Simulation summary

We ran DFT (PBEsol) on monoclinic cesium gallium telluride CsGaTe$_{2}$ [C2/c] and found that its m$_{e}$* is 0.34 m_0. When tetragonal ordered PbZr$_{0.5}$Ti$_{0.5}$O$_{3}$ [I4mm] (-2.4% biaxial strain in the (001) plane, other dimensions held) is calculated with DFT (PBEsol) (remark: doubtful), the m$_{e}$* is 0.77 m_0. When trigonal ordered W$_{0.5}$Mo$_{0.5}$Te$_{2}$ [P-3m1] (+1.6% biaxial strain in the (0001) plane, other dimensions held) is calculated with rev-vdW-DF2 (remark: doubtful), the m$_{e}$* is 0.79 m_0. We ran SCAN on orthorhombic HfGeTi$_{2}$O$_{8}$ [Pmm2] and found that its m$_{e}$* is 0.54 m_0. When trigonal mercury telluride HgTe [P3$_{2}$21] is calculated with DFT (PBEsol) (remark: doubtful), the m$_{e}$* is 0.56 m_0. As measured, HgTe (phase not stated) has an electron mass of 0.03 m_e (weighted average over directions). When hexagonal GaAlBN$_{3}$ [P6$_{3}$mc] is calculated with DFT-LDA, the m$_{e}$* is 0.82 m_0. We ran DFT (PBEsol) on orthorhombic indium aluminum oxide InAlO$_{3}$ [Imma] and found that its m$_{e}$* is 0.27 m_0. When W3MoO12 [Pmm2] (+2.4% uniaxial strain along [010], other dimensions held) is calculated with DFT (PBE) (remark: doubtful), the m$_{e}$* is 0.24 m_0. We ran rev-vdW-DF2 on tetragonal zirconium molybdenum oxide ZrMoO$_{5}$ [I4mm] (remark: doubtful) and found that its m$_{e}$* is 0.44 m_0. We ran r²SCAN+rVV10 on monoclinic ordered W$_{0.25}$Mo$_{0.75}$O$_{3}$ [Pm] (+2.4% uniaxial strain along [100]) and found that its m$_{e}$* is 1.17 m_0. When tetragonal KLi$_{2}$AsO$_{4}$ [I-42m] is calculated with PBE+D3(BJ), the m$_{e}$* is 0.55 m_0. When trigonal zinc mercury sulfide Zn$_{5}$HgS$_{6}$ [P3m1] (on the lattice of Cd5HgS6) is calculated with DFT (r2SCAN), the m$_{e}$* is 0.13 m_0.